Simulation summary

The reaction O-SiH2Me* + O3 → O-SiHMe(OOOH)* (oxidant's insertion; following O-H* + SiH3Me → O-SiH2Me* + H2; the grafted Si is bonded to one O of the surface) on α-cristobalite SiO2(101) with 4.9 single silanols per nm² (1.63 nm² cell) was studied in r2SCAN+rVV10, where its R(Si-O) in the transition-state geometry, new bond equals 3.76 Å, its R(H-O) in the transition-state geometry, new bond equals 1.46 Å, its transition-state interatomic distance of the Si–H bond broken in the reaction equals 1.61 Å and its lower bound on the size of the imaginary frequency along the reaction coordinate at the TS equals 297 1/cm.